the reaction cyclo[CCH(O)CH2CH2CHCHCH2CH2]* → cyclo[CCH(O)CH2CH2CCHCH2CH2]* + H* on Rh(100) / RPBE//rev-vdW-DF2 / intrinsic activation energy of the surface step, from the adsorbed reactant: 0.40 eV
the reaction SiClCH3* → SiCH3* + Cl* on Si/Ti-terminated Ti5Si3(0001) / optB88-vdW//rev-vdW-DF2 (remark: the same calculation in rev-vdW-DF2 missed its lab check; the program warned about an electronic state; the barrier may be too low, as DFT didn't follow the whole path; the saddle is mainly another motion than the bond's breaking) / intrinsic activation energy of the surface step, from the adsorbed reactant: 0.19 eV